nitrogen vacancy with an added sulfur atom near the interface of Si$_{3}$N$_{4}$ deposited on the polar faces of GaN, Si$_{3}$N$_{4}$/GaN interface #1 (Ga-polar, (0001)), 1.2 Å on the amorphous Si$_{3}$N$_{4}$ side by HISS (remark: one site in one model; not checked against measurements) => passivation reaction energy (negative if exothermic) exchanging atoms with orthorhombic S8 (Fermi level at mid-gap of GaN) -3.00 eV, passivation reaction energy (negative if exothermic) from H2S, releasing H2 (Fermi level at mid-gap of GaN) -2.50 eV
Si dangling bond (backed by three O) with added S near the interface of SiO2 on Si0.75Ge0.25(110) strained to Si, depth in a-SiO$_{2}$ = 4.3 Å, relative to interface 2 by HISS (remark: one site in one model; the site was built around H, so may be tight; a lower structure may be missing; not checked against measurements) => passivation reaction energy (negative if exothermic) exchanging atoms with orthorhombic S8 (Fermi level at mid-gap of Si0.75Ge0.25) -0.65 eV, passivation reaction energy (negative if exothermic) from H2S, releasing H2 (Fermi level at mid-gap of Si0.75Ge0.25) -0.16 eV